DFT results

r2SCAN+SOC predicts that Sr₄MgIn₃ in R-3m (remark: doubtful: it includes the strain energy of another functional's geometry) has a formation energy of -0.44 eV/atom. DFT-PBEsol predicts that the (11-20) facet of MgScCu₂Ga₂ in P-3m1 (4.2 Å slab) has a work function of 4.31 eV. DFT-PBEsol predicts that the (100) facet of KNa₄I₅ in I4/mmm (9.3 Å slab) has an ionization potential of 5.52 eV. r2SCAN+SOC predicts that Pd₅AuIn₆ in P2/m has a density of states within about 0.4 eV of the Fermi level of 0.312 states/eV per atom. DFT (r2SCAN) predicts that Ta₂RuPt in C2/m has a shortest distance between two atoms of 2.709 Å. DFT (LDA) predicts that the (11-20) facet of ScZrCu₄Ga₂ in P-6m2 (6.2 Å slab) (remark: doubtful: it includes the strain energy of another functional's geometry) has a surface energy of 1.98 J/m2. PET-MAD-S 1.6 (machine-learned potential) gives rock-salt barium monotelluride a shear modulus (Hill average) of 18.33 GPa, a Young's modulus (Hill average) of 45.65 GPa, an elastic constant C11 of 71.77 GPa, an elastic constant C12 of 8.94 GPa, an elastic constant C44 of 12.57 GPa and a Poisson's ratio (Hill average) of 0.245. hybrid DFT (HSE06) predicts that the (110) facet of YNb₂Ru₃ in P4/mmm (6.7 Å slab) has a calculated band gap of 0.00 eV. hybrid DFT (HSE06) gives a neutral Ba interstitial in Ba2Pd6SiP in R-3m (30-atom cell, from the pure elements) (remark: doubtful: it includes the strain energy of another functional's geometry) a formation energy of 3.10 eV. HSE03 predicts that the (110) surface of La5PtZn4 in P4/mmm (7.8 Å film) has a work function of 3.03 eV. hybrid DFT (HSE06) predicts that a (010) slab of Ir₂MnTe₆ (approximately 8 Å thick, indexed in the unit cell of the ordered structure) has a density of states within about 0.2 eV of the Fermi level of 0.363 states/eV per atom, a spin polarisation near the Fermi level of 6.42 % and a largest spin moment on one atom of 4.057 μB. DFT-PBEsol predicts that the (100) facet of Ni₃Sb in I4/mmm (3.7 Å slab) has a surface energy of 1.82 J/m2. DFT (r2SCAN) gives Sn2Ge2STe3 in Cm a median energy of the optical transitions of 1.598 eV. MACE-MPA-0 (machine-learned potential) gives LaIrAl₂ in R3m a bulk modulus of 74 GPa. SOGGA predicts that Ta₄GaP in P4/mcc has a density of states within about 0.4 eV of the Fermi level of 0.533 states/eV per atom. hybrid DFT (HSE06) predicts that the (11-20) facet of SrGeTeO₆ in P312 (7.6 Å slab) has an electron affinity of 4.38 eV. r2SCAN+rVV10 predicts that a neutral native nickel interstitial in Cu₂NiSiO₅ in C2/m (36-atom host supercell) (remark: doubtful: the run may have ended in a false, metastable or unconverged electronic or spin state) has a net spin moment of the cell of 14 μB. r2SCAN+rVV10 predicts that the (110) facet of Ni₃ZnAl₂ in P4/mmm (8.1 Å slab) has a work function of 4.89 eV. DFT-PBEsol predicts that Mg₂B in C2/m (remark: doubtful: it relaxed to a cell whose proportions differ from the given one's by over 8%) has a density of states within about 0.2 eV of the Fermi level of 0.317 states/eV per atom. DFT (r2SCAN) gives Pd₃Cu in P6₃/mmc a density of states within about 0.2 eV of the Fermi level of 1.129 states/eV per atom. rev-vdW-DF2 gives the (100) facet of LaZnAs₂ in P4/nmm (6.1 Å slab) a work function of 4.03 eV. DFT-PBEsol gives gold at the magnesium position in double perovskite Ba₂MgMoO₆ (substituted fraction x = 1/4) (remark: doubtful) a net spin moment of the cell of 0.998 μB and a largest spin moment on one atom of 0.506 μB. DFT (r2SCAN) gives the (110) facet of Ba₂SeTe in P4/mmm (10.1 Å slab) an ionization potential of 4.48 eV. PBEsol+DMFT gives iron at the scandium position in Sc₄C₃ in I-43d (substituted fraction x = 1/16) a largest lasting moment of a d shell in the paramagnet of 3.423 μB and a largest instantaneous moment of a d shell of 3.613 μB.